Compound & Case & Method & ¹⁴N Fermi contact hyperfine constant [MHz] & ¹⁴N dipolar HFCC A$_{dip}$ (A∥ = A$_{iso}$ + 2A_dip) [MHz] & ¹⁴N quadrupole coupling constant e²qQ/h [MHz] & Site spin magnetisation (Voronoi-cell integration) [electrons] \\
\hline
cubic BN & boron–nitrogen divacancy, charge +1, spin 1/2, about Cs symmetry, nucleus: N with 3 B at 1.52 Å, with the most spin & PBEsol on HSE06 geometries & 37.3 & 25.2 & 1.07 & 0.475 \\